Simulation summary

V2W [P-3m1], no spin
functional: r2SCAN
theoretical density: 11.19 g/cm³
cohesion energy: 5.83 eV atom⁻¹
DOS(E$_F$): 1.242 per eV per atom

MnIn11W12O48 [Cmmm]
functional: r²SCAN+U
theoretical density: 8.23 g/cm³
decomposition energy (negative if stable): 15 meV atom⁻¹

Ge$_3$SiO$_8$ [Cmmm], point defect H$_{\mathrm{i}}$
functional: r²SCAN, against HSE06's band edges
formation energy of interstitial H⁺ with the Fermi level at the valence band maximum (H$_2$ gas reference): -1.34 eV

Ni8Zn8B [I4/mmm]
functional: r2SCAN
enthalpy of formation: -0.2 eV atom⁻¹

Zr$_2$Re$_7$N$_{14}$ [Cmcm]
functional: r2SCAN
enthalpy of formation: -0.5 eV atom⁻¹

Ba3SrC6 [Cm]
functional: r²SCAN+rVV10
magnetization M: 0.0 Bohr magnetons per atom

magnesium metastannate [P2$_1$/c]
functional: r2SCAN
mean atomic volume: 11 Å^3/atom

LaNiSn$_3$ [Cmmm]
functional: r2SCAN
bulk modulus K: 78 GPa

Ta$_3$Mo$_3$N$_4$ [P4mm]
functional: r²SCAN+rVV10
bulk modulus K: 338 GPa

Na$_7$O$_2$(PO$_4$) [Cc], element: Na, temperature: 600, vacancies: 2
functional: PET-OMAD corrected by PBEsol, by classical dynamics
Arrhenius barrier E$_{act}$ for Na diffusion at a vacancy fraction of 2% on Na sites, by MD with a DFT-corrected force field: 0.29 eV

Cd$_4$PS$_2$Cl [I$\bar{4}$]
functional: r²SCAN+rVV10
bulk modulus K: 52 GPa

orthorhombic tungsten dioxide
functional: r²SCAN+U
magnetization M: 0.0 Bohr magnetons per atom